HISS+SOC gives Al4BSb5 in Imm2 a theoretical min. direct gap of 1.153 eV.

PBEsol+DMFT predicts that the La-Ni-Zn-Ga compound LaNiZnGa<sub>2</sub> in I-4m2 has a largest lasting magnetic moment of any d shell in the paramagnetic regime of 0.128 μB, a max. instantaneous d moment of 1.006 μB and an effective mass enhancement of 1.213.

SevenNet-l3i5 (machine-learned potential) gives ordered Mg<sub>0.2</sub>Zn<sub>0.8</sub>S<sub>0.2</sub>Se<sub>0.8</sub> in I-4m2 (remark: without LO-TO splitting) a highest Γ-point phonon frequency of 317 1/cm.

LDA predicts that BeCN2 in I-42d has a theoretical bandgap of 4.32 eV.

LDA gives Y<sub>2</sub>LuAlS<sub>6</sub> (yttrium lutetium aluminum sulfide) in R3 a theoretical bandgap of 2.00 eV.

HISS gives Cd<sub>4</sub>Hg<sub>2</sub>S<sub>3</sub>Se<sub>3</sub> in Cm a mean atomic volume of 26.8 Å³/atom.

HSE03 predicts that CaMo<sub>2</sub>O<sub>5</sub> (calcium molybdenum oxide) in P2<sub>1</sub>/m (+3% (100) biaxial strain) (remark: doubtful: the cell isn't fully relaxed) has a mean atomic volume of 13.4 Å³/atom.

HSE06 predicts that AsIn<sub>6</sub>P<sub>2</sub>Sb<sub>3</sub> in C2/m has a density of states within about 0.4 eV of the Fermi energy of 0.385 states/eV per atom and an alloy formation enthalpy from the R-3m parent compounds In<sub>2</sub>AsSb and In<sub>2</sub>PSb of 0.849 meV atom⁻¹.